crystal & symmetry & system & functional & remark & result \\
\hline
BaCu$_{4}$O$_{4}$ & P4/nbm, tetragonal & - & r2SCAN & - & unit-cell edge length a 6.408 Å; length of lattice vector c 6.492 Å \\
monoclinic LaTaO4 & P21/c & Sc substituting for La, 1 in 4 & PBEsol & - & unit-cell edge length a 7.621 Å; b-axis length 5.445 Å; length of lattice vector c 7.690 Å; average nearest-neighbor distance at the 8-coordinate dopant site 2.422 Å; relative change in volume per atom -2.818 % \\
Mg$_{2}$ZnO$_{3}$ & P$\bar{3}$m1, trigonal & Al$_{\mathrm{Zn}}$ center, 1 in 4 & r2SCAN & - & unit-cell edge length a 3.006 Å; length of lattice vector c 7.302 Å; average nearest-neighbor distance at the 6-coordinate dopant site 1.995 Å; relative change in volume per atom 1.186 % \\
K$_{2}$Li$_{2}$ThS$_{4}$ & C2/m, monoclinic & - & HSE06 & - & unit-cell edge length a 14.96 Å; b-axis length 4.144 Å; length of lattice vector c 7.558 Å \\
In$_{4}$AlN$_{2}$As$_{3}$ & Cm, monoclinic & - & r2SCAN & - & unit-cell edge length a 6.800 Å; b-axis length 3.927 Å; length of lattice vector c 16.41 Å \\
rhombohedral graphite (C) & R-3m & P substituting for C, 1 in 64 & r²SCAN+rVV10 & - & unit-cell edge length a 2.467 Å; length of lattice vector c 10.31 Å; average nearest-neighbor distance at the 3-coordinate dopant site 1.691 Å; relative change in volume per atom 4.367 % \\
InAl$_{2}$P$_{3}$ & Cc, monoclinic & - & HSE06 & - & unit-cell edge length a 6.860 Å; b-axis length 11.90 Å; length of lattice vector c 6.856 Å; ρ 3.292 g/cm^3; mean nearest-neighbor separation 2.391 Å; β angle of the conventional unit cell 109.3 ° \\
In7GaSe7S & Pm & - & r²SCAN+D3(BJ) & - & unit-cell edge length a 6.877 Å; b-axis length 3.966 Å; length of lattice vector c 16.74 Å \\
TaVGe & Imma, orthorhombic & - & r2SCAN & - & unit-cell edge length a 4.948 Å; b-axis length 5.164 Å; length of lattice vector c 7.041 Å; ρ 11.24 g/cm^3; mean nearest-neighbor separation 2.632 Å; average distance between Ge and its 6 nearest neighbours 2.533 Å \\
Co$_{4}$Al$_{3}$Ge & Pmmm, orthorhombic & Fe$_{\mathrm{Co}}$ center (next to 8 Al), 1 in 16 & r2SCAN & doubtful & unit-cell edge length a 2.853 Å; b-axis length 4.010 Å; length of lattice vector c 8.015 Å; average nearest-neighbor distance at the 8-coordinate dopant site 2.448 Å; relative change in volume per atom 0.144 % \\
SnGe3SeTe3 & Pm & - & r²SCAN+rVV10 & - & unit-cell edge length a 4.754 Å; b-axis length 4.100 Å; length of lattice vector c 11.53 Å \\
InGaAlSb3 & Pm & Sn substituting for Sb (next to 2 Al, 1 Ga and 1 In), 1 in 12 & r2SCAN & - & unit-cell edge length a 7.669 Å; b-axis length 4.435 Å; length of lattice vector c 10.97 Å; average nearest-neighbor distance at the 4-coordinate dopant site 2.682 Å; relative change in volume per atom -0.093 % \\